Compound; Space group; Theory; Result
NaPr2OsO6; P21/c; r²SCAN; "density 7.43 g cm⁻³; energy above the lowest-energy combination of other phases -37 meV atom⁻¹"
BaLaCuGaO5; Fmm2; r²SCAN; "density 6.64 g cm⁻³; cohesive energy per atom 5.35 eV atom⁻¹"